{"formula": "adlayer of EtCp on Al-terminated NiAl(100)", "case": "surface cell area 1.49 nm²", "xc": "r2SCAN+rVV10//rev-vdW-DF2", "remark": "not checked against measurements; a forced packing, past saturation", "E_f per adsorbate at 5.4 nm⁻² (average, referenced to CH4(g) and H2(g)) [eV]": 7.60}